Calculated properties

1. tetragonal barium gallium oxide (Ba<sub>3</sub>Ga<sub>2</sub>O<sub>6</sub>) in No. 139: r2SCAN crystal density 6.33 g/cm³, energy relative to competing phases 80 meV atom⁻¹, cohesive energy 5.16 eV/atom